DFT results

r2SCAN predicts that CaTiPd6 (P4/mmm) has a formation enthalpy of -0.6 eV/atom.
r2SCAN+rVV10 predicts that Tl3LaAc2Te6 (C2/m) has a formation enthalpy of -1.3 eV/atom.
r2SCAN predicts that RuLaGeN (No. 129) has a formation enthalpy of -0.9 eV/atom.
r2SCAN gives AlZn2Pd5 (No. 139) a formation enthalpy of -0.6 eV/atom.
r2SCAN+rVV10 predicts that C12H4Cl4S4 (P21/c) has a formation enthalpy of 0.0 eV/atom.
r2SCAN predicts that VTiC (No. 62) has a formation enthalpy of -0.6 eV/atom.
r2SCAN predicts that NiSc3Si3 (No. 12) has a formation enthalpy of -0.9 eV/atom.
r2SCAN predicts that TiZr4Hf2 (No. 12) has a formation enthalpy of 0.1 eV/atom.
r2SCAN predicts that Au3Ba5 (No. 12) has a formation enthalpy of -0.6 eV/atom.
r2SCAN predicts that La8Co2S (C2/m) has a formation enthalpy of -0.4 eV/atom.
r2SCAN predicts that Pd3NiY2Ge4 (No. 115) has a formation enthalpy of -0.7 eV/atom.
r2SCAN gives Al2Co3Ti (No. 65) a formation enthalpy of -0.5 eV/atom.
r2SCAN predicts that CsCrO3Cl (Pnma) has a formation enthalpy of -1.9 eV/atom.
r2SCAN predicts that Li4B2O5 (No. 15) has a formation enthalpy of -2.4 eV/atom.
r2SCAN+U gives AlFeCuO4 (No. 20) a formation enthalpy of -2.0 eV/atom.
r2SCAN gives IrNi2MgC (No. 123) a formation enthalpy of -0.1 eV/atom.
r2SCAN predicts that Rh3Mg7 (No. 12) has a formation enthalpy of -0.3 eV/atom.
r2SCAN gives Y3Al4Si6 (P-3m1) a formation enthalpy of -0.5 eV/atom.
r2SCAN gives SnAu4Ba (No. 63) a formation enthalpy of -0.4 eV/atom.
r2SCAN gives Hf4ScC3N2 (No. 166) a formation enthalpy of -1.5 eV/atom.
r2SCAN gives Au2CuSr2 (No. 71) a formation enthalpy of -0.5 eV/atom.
r2SCAN predicts that Cr8Nb3Ti (No. 156) has a formation enthalpy of 0.1 eV/atom.
r2SCAN+rVV10 predicts that In2H2Te2SO11 (No. 15) has a formation enthalpy of -1.5 eV/atom.
r2SCAN predicts that PtCoZrMg (No. 216) has a formation enthalpy of -0.7 eV/atom.
r2SCAN gives PdRbH2F8 (No. 2) a formation enthalpy of -1.7 eV/atom.
r2SCAN gives NiLa4Ge2 (No. 11) a formation enthalpy of -0.6 eV/atom.
r2SCAN predicts that Cu4BaAs2 (No. 65) has a formation enthalpy of -0.4 eV/atom.
r2SCAN gives AuIr4Y5 (No. 123) a formation enthalpy of -0.9 eV/atom.
r2SCAN predicts that Sc7Cl12 (No. 146) has a formation enthalpy of -2.1 eV/atom.
r2SCAN predicts that Ir6Rh2Fe3 (No. 2) has a formation enthalpy of -0.1 eV/atom.
r2SCAN gives TiP2S6 (No. 43) a formation enthalpy of -0.7 eV/atom.
r2SCAN gives Ag4Cu3 (No. 139) a formation enthalpy of 0.1 eV/atom.